crystal & case & method & remark & initial-state chemical shift of the O 1s binding energy from its mean in the defect-free film [eV] & initial-state O 1s core-level shift (CLS) from the same atom's binding energy in the pristine structure [eV] \\
\hline
amorphous InGaZnO$_4$ & O atom (bonded to 1 In and 3 Ga; 3.44 Å from the defect) at interstitial H (charge -1; as a hydroxyl; nearest metals Ga at 2.3 Å, Ga at 2.4 Å, Ga at 2.7 Å, Zn at 2.7 Å and Zn at 2.7 Å) & r²SCAN & not checked against measurements; a learned potential made the glass; the structure isn't a minimum in HSE06; it may ionize in a larger cell; metals trap two of the electrons, and in HSE06 such forms are almost never as stable as charge +1; includes a lasting rearrangement of the glass; without the cell's charged background, about 0.2 eV higher per unit of positive charge; with the core hole its sign may differ & 0.44 & -0.01 \\